DFT results

* am-InGaZnO4, O atom (bonded to 1 In, 2 Ga and 1 Zn at 1.87 to 2.27 Å), defect-free quenched configuration #6: LAK on r2SCAN geometries (remark: such values missed their lab check; a learned potential made the glass) NQCC C_Q for ¹⁷O 2.66 MHz